Relaxed structures from a DFT study of perovskite SrZrO3 with 2 Ta for Zr and 1 Sr vacancy in 8 formula units; lowest arrangement found, stress-free

They can include metastable forms, forms that only their symmetry keeps from distorting, and reference structures, such as a clean host or a free molecule. Many lattices were held, and may come from another functional. Learned potentials proposed many of the starting structures, and made any amorphous part.

A crystal, started in the perovskite structure (24 O, 7 Sr, 2 Ta and 6 Zr atoms), loosely relaxed in PBEsol with the lattice free:
39
Lattice="8.104 -0.02 -0.0147 -0.02 8.1429 -0.0027 -0.0147 -0.0027 8.1053" pbc="T T T"
O 2.222 2.16 0.035
O 1.807 0.074 1.771
O 0.062 2.268 1.752
O 4.042 6.533 1.759
O 6.018 4.034 1.884
Ta 2.027 2.03 1.989
Zr 6.071 2.001 1.963
Zr 2.062 6.049 1.975
Zr 6.042 6.08 1.97
O 6.378 0 2.296
O 4.002 1.791 2.259
O 2.189 3.996 2.329
O 0.012 5.931 2.356
O 1.75 1.802 3.968
Sr 4.132 3.915 4.011
Sr 0.044 4.029 4.01
O 5.66 5.882 4.028
O 2.259 6.437 4.008
Sr 0.11 7.962 4.028
Sr 4.15 8.013 4.02
O 6.255 2.248 4.076
O 2.183 4.059 5.624
O 8.078 5.896 5.675
O 6.359 0.047 5.78
O 4.118 1.786 5.801
Ta 6.089 2.001 6.047
Zr 2.042 2.06 6.07
Zr 6.033 6.049 6.062
Zr 2.051 6.062 6.066
O 5.941 3.972 6.205
O 1.77 0.031 6.273
O 8.058 2.263 6.294
O 4.043 6.533 6.272
O 5.945 1.649 8.009
Sr 0.003 0.035 8.069
Sr 3.911 0.085 8.062
Sr 7.946 4.129 8.088
O 1.588 5.942 8.075
O 6.464 6.282 8.065

A crystal, started in the perovskite structure (24 O, 7 Sr, 2 Ta and 6 Zr atoms), relaxed in PBEsol with the lattice free:
39
Lattice="8.1111 -0.014 -0.0004 -0.014 8.0973 0.0171 -0.0004 0.0171 8.1397" pbc="T T T"
O 1.882 2.442 0.018
O 6.2 1.837 0.078
Sr 4.179 8.064 0.106
O 6.426 3.978 1.831
O 4.116 2.327 1.859
O 4.04 5.742 1.872
O 2.421 8.096 1.893
Zr 1.98 2.001 2.011
Ta 6.089 2.015 2.025
Zr 1.984 6.087 1.998
Zr 6.102 6.091 2.041
O 5.754 0.059 2.255
O 8.038 1.804 2.379
O 1.809 4.046 2.386
O -0.007 6.267 2.465
Sr 3.946 4.048 3.935
O 5.828 2.302 4.012
Sr 7.999 4.04 3.981
Sr 4.058 0.008 4.149
O 2.254 1.791 4.092
O 5.797 5.734 4.08
O 2.241 6.294 4.156
Sr 0.119 8.103 4.169
O 6.236 8.088 5.651
O 8.105 2.348 5.877
O 2.358 4.112 5.897
O 0.053 5.769 5.894
Zr 2.009 2.002 6.149
Zr 6.084 1.993 6.109
Ta 2.02 6.083 6.121
Zr 6.087 6.089 6.106
O 1.764 8.025 6.234
O 3.982 6.369 6.345
O 4.05 1.687 6.366
O 5.841 4.033 6.376
Sr 8.022 4.038 7.996
Sr 3.999 4.072 8.093
O 1.865 5.742 8.089
O 6.139 6.221 8.15

A crystal, started in the perovskite structure (24 O, 7 Sr, 2 Ta and 6 Zr atoms), relaxed in r2SCAN+rVV10 with the lattice free:
39
Lattice="8.1274 -0.0138 -0.0088 -0.0138 8.1146 0.0171 -0.0088 0.0171 8.1549" pbc="T T T"
O 1.893 2.436 0.014
O 6.209 1.845 0.076
Sr 4.17 8.082 0.091
O 6.417 3.983 1.832
O 4.125 2.319 1.863
O 4.046 5.767 1.872
O 2.413 8.113 1.896
Zr 1.981 2.004 2.012
Ta 6.098 2.017 2.025
Zr 1.985 6.101 1.999
Zr 6.111 6.107 2.038
O 5.772 0.063 2.257
O 8.048 1.816 2.363
O 1.809 4.055 2.371
O -0.01 6.275 2.454
O 5.847 2.296 4.011
Sr 8.023 4.05 3.989
Sr 3.96 4.055 3.954
Sr 4.063 0.007 4.148
O 2.245 1.799 4.095
O 5.815 5.763 4.082
O 2.234 6.303 4.164
Sr 0.1 8.121 4.17
O 6.235 8.105 5.671
O 8.115 2.345 5.879
O 2.338 4.124 5.905
O 0.051 5.79 5.904
Zr 6.095 1.996 6.121
Ta 2.017 6.095 6.131
Zr 6.097 6.102 6.115
Zr 2.005 2.004 6.159
O 3.982 6.366 6.346
O 1.775 8.039 6.251
O 4.052 1.709 6.362
O 5.851 4.042 6.371
Sr 8.037 4.049 8.024
Sr 4.008 4.078 8.108
O 1.868 5.761 8.097
O 6.15 6.233 8.159

A crystal, started in the perovskite structure (24 O, 7 Sr, 2 Ta and 6 Zr atoms), relaxed in LDA with the lattice free:
39
Lattice="8.0423 -0.0139 0.0014 -0.0139 8.0298 0.0169 0.0014 0.0168 8.0763" pbc="T T T"
O 1.855 2.447 0.019
O 6.158 1.815 0.076
Sr 4.156 7.994 0.116
O 4.079 2.32 1.832
O 6.388 3.947 1.811
O 4.006 5.68 1.845
O 2.431 -0.001 1.863
Zr 1.962 1.986 1.994
Ta 6.038 1.998 2.012
Zr 1.965 6.035 1.984
Zr 6.051 6.04 2.029
O 5.691 0.058 2.242
O 7.971 1.783 2.386
O 1.788 4.013 2.386
O -0.007 6.221 2.473
Sr 3.901 4.01 3.895
Sr 7.919 4.006 3.947
O 5.763 2.294 3.981
O 5.73 5.669 4.047
Sr 0.151 0.008 4.127
Sr 4.027 0.008 4.123
O 2.253 1.774 4.061
O 2.238 6.246 4.122
O 6.192 8.02 5.578
O 8.038 2.342 5.821
O 0.053 5.707 5.836
O 2.361 4.076 5.85
Zr 1.996 1.986 6.104
Zr 6.033 1.974 6.06
Ta 2.006 6.03 6.074
Zr 6.035 6.039 6.054
O 1.736 7.96 6.185
O 4.017 1.653 6.334
O 5.785 3.999 6.335
O 3.952 6.333 6.31
Sr 7.942 4.008 7.922
Sr 3.96 4.039 8.025
O 1.841 5.679 8.027
O 6.099 6.175 8.086
